Simulation summary

GGA-PBE run on TmCr6Sn6 [Cmmm, #65] finished: cell volume per atom = 18.7 Å^3/atom
GGA-PBE run on KYF4 [R-3m, #166], under +3% shear between [0001] and [1-100] finished: softest optical mode frequency at q = 0 (negative if unstable) = 84.60 cm^-1
PBE+D3(BJ) run on InGaSeTe [P-6m2, #187], +1% biaxial strain in (0001), no Poisson relaxation (remark: doubtful: differences from other cells or methods may come from unequal k-meshes, smearings or other settings; without LO-TO splitting) finished: top zone-centre optical mode = 272 cm^-1
GGA-PBEsol run on VWTi2O8 [Pmmm, #47] finished: cell volume per atom = 10.4 Å^3/atom
vdW-DF2 run on La2FeAlO6 [Fm-3m, #225], 7.5 GPa finished: net magnetic moment μ = 0.50 μ_B/atom
GGA-PBE run on Mn3RuGe4 [R3], at 4 GPa finished: cell volume per atom = 13.6 Å^3/atom
SCAN run on Hf2Mo3N5 [I4/mmm] finished: density of states within about 0.2 eV of the Fermi energy = 0.454 states/eV per atom
SevenNet-l3i5 (machine-learned potential) run on SnPb3S4 [Cmmm, #65] finished: cell volume per atom = 26.6 Å^3/atom